With r2SCAN+rVV10, we obtain for Pnma SrY2O4(100) on P63/mmc WSe2(0001) a W_sep of 0.39 J m-2, a shortest distance across the interface of 3.24 Å and an interface dipole of -0.37 eV.

Calculations on Ba2PbO4 (001) with a ZrC (100) overlayer with r2SCAN+rVV10 (remark: this method failed a lab check: work of separation) yield a W_sep of 0.99 J m-2.

Calculations on NaMgAs (001) with an AlInAs2 (100) [zincblende (110)] overlayer with r2SCAN+rVV10 yield a W_sep of 0.35 J m-2, a shortest distance across the interface of 2.93 Å and an interface dipole of 1.48 eV.

Calculations on the Pt2Si (100)–Tl (0001) interface with r2SCAN+rVV10 yield a W_sep of 1.82 J m-2, a min(W_sep, 2γ_metal) of 0.94 J m-2, an equilibrium contact angle of 0 deg and an interfacial separation of 2.46 Å.

Calculations on Pm-3m NbRh3(111) on Fddd TiSi2(001) with r2SCAN+rVV10 yield a W_sep of 5.06 J m-2, a shortest distance across the interface of 2.41 Å and a contact potential across the interface of 1.39 eV.

With r2SCAN+rVV10, we obtain for MgNb2O6 (110) with a SrO (100) overlayer a W_sep of 1.17 J m-2, a shortest distance across the interface of 1.93 Å and an interface dipole of -2.14 eV.

With r2SCAN+rVV10, we obtain for Sn2S3 (001) with a Zn (0001) overlayer (remark: this method failed a lab check: work of separation) a W_sep of 0.40 J m-2.

Calculations on SrHfO3 (010) with a BaO (100) overlayer with r2SCAN+rVV10 yield a W_sep of 2.89 J m-2, a shortest distance across the interface of 2.11 Å and an interface dipole of -1.97 eV.

Calculations on Cu3Al (001) with an As (0001) overlayer with r2SCAN+rVV10 yield a W_sep of 1.01 J m-2, a shortest distance across the interface of 2.34 Å and a contact potential across the interface of -0.32 eV.

Calculations on GaAs (111)B with a Bi2Se3 (0001) overlayer with r2SCAN+rVV10 yield a W_sep of 0.16 J m-2, a shortest distance across the interface of 2.53 Å and an interface dipole of -0.35 eV.

Calculations on Cmc21 Si2N2O(110) on I-42m Zr3GeO8(001) with r2SCAN+rVV10 yield a W_sep of 2.67 J m-2, a shortest distance across the interface of 1.66 Å and an interface dipole of 0.54 eV.

Calculations on the Pt2Si (101)–Ru (0001) interface with r2SCAN+rVV10 yield a W_sep of 3.59 J m-2, a min(W_sep, 2γ_metal) of 3.59 J m-2, an equilibrium contact angle of 84 deg and an interfacial separation of 2.03 Å.